{"compound": "PbMoO3(SeO3)", "space_group": "P-1", "method": "r2SCAN", "distance to the next valence band [eV]": 0.06}
{"compound": "Ba2Cl7Sc", "space_group": "P21, No. 4", "method": "r2SCAN+rVV10", "distance to the next valence band [eV]": 0.00}
{"compound": "CsInP2Se7", "space_group": "C2, No. 5", "method": "r2SCAN+rVV10", "distance to the next valence band [eV]": 0.14}
{"compound": "BaCu6Ge2S8", "space_group": "Pbcm", "method": "r2SCAN", "distance to the next valence band [eV]": 0.00}
{"compound": "C6H10Cl4N2Pt", "space_group": "P21/c, No. 14", "method": "r2SCAN+rVV10", "distance to the next valence band [eV]": 0.00}
{"compound": "AgNaO6P2", "space_group": "C2/c, No. 15", "method": "r2SCAN", "distance to the next valence band [eV]": 0.06}
{"compound": "BaMgS2", "space_group": "Pnma, No. 62", "method": "r2SCAN+rVV10", "distance to the next valence band [eV]": 0.00}
{"compound": "C3HClS3", "space_group": "P21/c, No. 14", "method": "r2SCAN+rVV10", "distance to the next valence band [eV]": 0.00}
{"compound": "BaClH", "space_group": "P4/nmm, No. 129", "method": "r2SCAN", "distance to the next valence band [eV]": 0.11}
{"compound": "C6H4N2O6", "space_group": "P21/c, No. 14", "method": "r2SCAN+rVV10", "distance to the next valence band [eV]": 0.00}
{"compound": "CaBr2·4H2O", "space_group": "P-1", "method": "r2SCAN+rVV10", "distance to the next valence band [eV]": 0.01}
{"compound": "K3La3HfS8", "space_group": "R-3m", "method": "r2SCAN+rVV10", "distance to the next valence band [eV]": 0.00}
{"compound": "BaIn4Se7", "space_group": "Pmn21, No. 31", "method": "r2SCAN+rVV10", "distance to the next valence band [eV]": 0.00}
{"compound": "Cs4HI2Br", "space_group": "P2/m", "method": "r2SCAN+rVV10", "distance to the next valence band [eV]": 1.09}
{"compound": "Br5Cs3Zn", "space_group": "I4/mcm, No. 140", "method": "r2SCAN+rVV10", "distance to the next valence band [eV]": 0.00}
{"compound": "MgO9Sr3Ta2", "space_group": "P-3m1, No. 164", "method": "r2SCAN", "distance to the next valence band [eV]": 0.00}
{"compound": "MgB2S4O16", "space_group": "C2/c", "method": "r2SCAN", "distance to the next valence band [eV]": 0.00}
{"compound": "CdHfO6Te", "space_group": "P-31c, No. 163", "method": "r2SCAN", "distance to the next valence band [eV]": 0.04}
{"compound": "CaF4Pd", "space_group": "I-4m2, No. 119", "method": "r2SCAN", "distance to the next valence band [eV]": 0.19}
{"compound": "Bi2MgO5", "space_group": "Pbca, No. 61", "method": "r2SCAN", "distance to the next valence band [eV]": 0.00}
{"compound": "C13H23BrO", "space_group": "P21, No. 4", "method": "r2SCAN+rVV10", "distance to the next valence band [eV]": 0.00}
{"compound": "NbO6RbTe", "space_group": "Imma, No. 74", "method": "r2SCAN", "distance to the next valence band [eV]": 0.00}
{"compound": "Cs2F6Ni", "space_group": "Fm-3m, No. 225", "method": "r2SCAN+U", "distance to the next valence band [eV]": 0.00}
{"compound": "RbAcSiS4", "space_group": "P21/m", "method": "r2SCAN+rVV10", "distance to the next valence band [eV]": 0.17}
{"compound": "NaTl2Br3", "space_group": "Immm", "method": "r2SCAN+rVV10", "distance to the next valence band [eV]": 0.51}
{"compound": "ZrSe2", "space_group": "P21/m", "method": "r2SCAN", "distance to the next valence band [eV]": 0.38}
{"compound": "C2H6OSe", "space_group": "P-1, No. 2", "method": "r2SCAN+rVV10", "distance to the next valence band [eV]": 0.21}
{"compound": "F5HNa6", "space_group": "C2/m, No. 12", "method": "r2SCAN", "distance to the next valence band [eV]": 2.46}
{"compound": "AlBa3ClSe4", "space_group": "Pnma, No. 62", "method": "r2SCAN+rVV10", "distance to the next valence band [eV]": 0.00}
{"compound": "HLa2N3Ti", "space_group": "Immm, No. 71", "method": "r2SCAN", "distance to the next valence band [eV]": 0.48}
{"compound": "Ca2CdCs3F9", "space_group": "P-3m1, No. 164", "method": "r2SCAN", "distance to the next valence band [eV]": 0.00}
{"compound": "BaBi2CaCd", "space_group": "Cmc21, No. 36", "method": "r2SCAN+rVV10", "distance to the next valence band [eV]": 0.02}